First-principles data

| Crystal | Space group | System | Theory | Remark | Result |
|---|---|---|---|---|---|
| low-density amorphous structure of InGaZnO$_4$ at 4.75 grams per cubic centimetre | - | O atom (bonded to 2 In and 2 Zn; 2.64 Å from the defect) at an O vacancy holding two H (charge 0; as two H on metals; the missing O was bonded to 1 In and 3 Zn; nearest metals Zn at 1.9 Å, In at 2.0 Å, Zn at 2.1 Å, Zn at 2.9 Å and Zn at 3.1 Å) | HSE06 on r2SCAN geometries | such values missed their lab check; a learned potential made the glass; the sign means little, as η is near 1 | C_Q(¹⁷O) 2.46 MHz |
| h-BN | P6$_3$/mmc | Mo-on-B substitution | HSE | - | closest molybdenum–nitrogen distance, charge state -1 1.96 angstrom; molybdenum displacement from the lattice site in the -1 charge state 1.42 angstrom; closest molybdenum–nitrogen distance, charge state -2 2.03 angstrom; molybdenum displacement from the lattice site in the -2 charge state 1.47 angstrom |
| rutile TiO2 with 2 Y for Ti and 1 O vacancy in 8 formula units | - | lowest arrangement found, (001) film at +2% biaxial strain, space group Imm2 | DD-PBE0 on r2SCAN+rVV10 geometries | not checked against measurements | calculated E$_g$ 4.2 eV |
| a-SiO$_2$ substrate with 4.1 Si-CH$_3$ sites per square nanometre | - | reaction C-H* + RuO4 → C-(RuO4·H)*, cell footprint 1.45 nm² | r2SCAN+rVV10 | one patch of a glass that a learned potential made; the slab may have a lower form | d$_{TS}$(H–O) of the bond formed in the reaction 1.13 angstrom; d$_{TS}$(O–C) of the bond formed in the reaction 2.19 angstrom; d$_{TS}$(C–H) of the bond cleaved in the reaction 1.45 angstrom; lower bound on the saddle-point imaginary frequency 492 cm⁻¹; zero-point correction to the TS energy referenced to the separated reactants -0.08 eV |
| gaseous ZnCl(OMe) | - | name: chloro(methoxo)zinc | binary-encounter-Bethe (BEB) theory on Hartree-Fock orbitals with an ωB97M-V threshold | not checked against measurements | Maxwellian-averaged ionization rate coefficient at an electron temperature of 2 eV 1.7e-16 m³/s; Maxwellian-averaged ionization rate coefficient at an electron temperature of 3 eV 1.6e-15 m³/s; Maxwellian-averaged ionization rate coefficient at an electron temperature of 5 eV 1.1e-14 m³/s; Maxwellian-averaged ionization rate coefficient at an electron temperature of 10 eV 6.3e-14 m³/s |
| F⁻ + SnI⁺ ion-pair channel of gas-phase SnFI under electron impact | - | - | CCSD(T)//ωB97X-D3(BJ) | not checked against measurements | minimum energy thermochemically required for the reaction at 0 K 8.61 eV |
| interstitial H in amorphous In-Ga-Zn oxide (In:Ga:Zn = 5:1:6) | - | charge -1, with H bonded to Zn at 1.71 Å, In at 1.87 Å, Zn at 2.17 Å, and 2.62 Å from the nearest O | r²SCAN | a learned potential made the glass; this method's wavenumbers just missed their lab check | ω$_{max}$ of H (harmonic) 1639 cm⁻¹; Bader charge of H -0.46 e |
| Cu(111) (clean surface) | - | reaction HfCl4 → HfCl3* + Cl* at a full inhibitor layer of hexafluoroacetylacetone (enol) (bound by Hhfac → C5HO2F6* + ½ H2; 2.7 per nm²), cell footprint 1.48 nm² | rev-vdW-DF2//r2SCAN+rVV10 | not checked against measurements; the inhibitors move aside, over an unknown barrier | ΔE$_r$ for forming the adsorbed products from the non-interacting reactants -1.32 eV |
| NiCp2 adsorbed on Si(100)-(2×1), with one Cl on each dimer atom | - | non-dissociative adsorption, θ = 0.85 nm⁻² | r2SCAN+rVV10 | the gap nearly closes, so it's sensitive to the cell and method | total Bader charge summed over the adsorbate atoms, net of nuclear charge 0.20 e; ΔE$_{vac}$ on adsorption -0.84 eV; absolute Hirshfeld spin moment of the adsorbate 1.76 Bohr magnetons |
| anatase TiO$_2$:Al (4 Al replacing Ti, 2 O vacancies, 12-formula-unit cell) | - | energetically most favorable arrangement found, stress-free cell (C2/c) | r2SCAN+rVV10 | not checked against measurements | mean titanium–ligand distance 1.906 angstrom; effective number of nearest neighbors around Ti 5.2; mean aluminum–ligand distance 1.833 angstrom; effective number of nearest neighbors around Al 4.8 |
| aqueous cleavage of the Sn-O bond of Sn(OH)3-OZn(OH)(H2O)2 (a cluster model of an oxide of In, Ga, Zn or Sn, such as IGZO or ITO) by H2O2 (keeping its O-O bond) | - | 1 M etchant, 3 more waters treated explicitly, bond from the metal to the incoming group forms first | B3LYP-D4/C-PCM | this method missed its lab check; another path, with a much lower barrier, may be taken instead; the metal has fewer neighbors than in many solids, so may react far more easily than its film; the metal may hold too few waters; ωB97M-V's barriers on metals are below measured ones; forms with a further bridge, which can be much lower, were left out | Gibbs free energy increase at 25 °C between the two points that define the ωB97M-V barrier 46.4 kJ/mol |
| F on O's site in amorphous In-Ga-Zn oxide (In:Ga:Zn = 1:4:1) | - | charge -1, as a fluoride ion, with two electrons trapped near it, with F bonded to Ga at 1.91 Å, Ga at 1.92 Å | r²SCAN | a learned potential made the glass; in a larger cell the conduction band may take its electrons | highest harmonic vibrational frequency of the defect atoms (host fixed) 494 cm⁻¹; Bader effective charge of that F -0.80 e |
| β-Ga2O3 | C2/m | Nb on Ga's site, octahedral Ga site, charge +2, no free-carrier scattering, 1e20 defects/cm³ | PBEsol (partly with r2SCAN force constants) + T-matrix and Boltzmann transport | the same calculation in r2SCAN missed its lab check on dopants that give free carriers; the defect's scattering is probably a little low; the longest shear waves are probably too slow | mode-averaged phonon-defect scattering rate at 1 THz with only the interatomic force constants (IFCs) perturbed 0.82 ns⁻¹ |
| RhCl(PF$_3$)* dissociation into RhCl* and PF$_3$* on Rh(211) | - | - | harmonic transition-state theory on r2SCAN+rVV10//rev-vdW-DF2 | the same calculation in rev-vdW-DF2 missed its lab check on barriers; the slab's lower magnetic state isn't used | lg(k$_{fwd}$/s⁻¹) at 200 °C 10.5; lg(k$_{fwd}$/s⁻¹) at 300 °C 10.8; lg(k$_{fwd}$/s⁻¹) at 400 °C 11.0; log10 of the site-normalized backward rate constant in s⁻¹ at unit coverages, 300 °C 8.8 |
| Si$_{0.5}$Ge$_{0.5}$(100)-2×1 passivated with one chlorine atom per dimer atom | - | recoil ejection of GeCl from the surface, kick 25° from the outward normal at a random open azimuth to the group GeCl as a whole, which has 2 Ge-Ge and 1 Ge-Si bonds to the surface and whose Ge lies 2.05 Å below the highest atom, 1.22 nm² cell at 0 K, one trajectory after a recoil of 7.157 eV | r2SCAN molecular dynamics | - | upward displacement of the GeCl after 184.56 fs 3.51 angstrom; upward displacement of the GeCl after 228.28 fs 4.04 angstrom; upward displacement of the GeCl after 272 fs 4.53 angstrom; upward displacement of the GeCl after 315.72 fs 5.00 angstrom |
| silicon-rich hydrogenated amorphous silicon nitride (SiN:H) with 13% H (modelled as Si52N56H16) | - | reaction Si-H + H2O → Si-OH + H2 of one molecule with one Si-H bond, at one 1.49 Å bond picked for a low transition state, with the attacked Si bonded to 1 H, 2 N and 1 Si, and the leaving H to 1 Si | rev-vdW-DF2 on r2SCAN+rVV10 geometries | barely checked against measurements; the glass is a bond-switching model; probably about 0.2 eV too low, to judge by coupled cluster on molecules | relative TS energy ΔE$_{TS}$ (w.r.t. the gas-phase reactant and guest-free glass) 0.70 eV; E$_a$ (from the molecule's lowest state next to the bond) 0.69 eV |